We ran HSE06 on r2SCAN geometries on a Ga atom (bonded to 4 O; 3.56 Å from the defect) at an O vacancy holding one H (charge -1; as H on metal; the missing O was bonded to 3 In and 1 Ga; nearest metals In at 2.1 Å, In at 2.3 Å, Ga at 2.4 Å, In at 2.6 Å and Ga at 3.7 Å) in InGaZnO4 in the amorphous state (remark: such values missed their lab check; a learned potential made the glass; metals trap two of the electrons, and in HSE06 such forms are almost never as stable as charge +1) and found that its quadrupole coupling C_Q of ⁷¹Ga is 12.1 MHz.